Simulation summary

r²SCAN run on BaInGa2Ge (Imm2) finished: permittivity at 633 nm (ε1) = 1.9, permittivity at 633 nm (ε2) = 28
r²SCAN run on YNiSi (Pnma) finished: permittivity at 633 nm (ε1) = 3.7, permittivity at 633 nm (ε2) = 17